Computed values

Compound	Functional	Valence band offset ΔEv (positive if lower in ZnTe) [eV]	Conduction band offset ΔEc (positive if lower in ZnTe) [eV]
cubic ZnS (110)/cubic ZnTe (110) interface	r2SCAN+rVV10 with HSE06 band edges	-1.38	-0.00521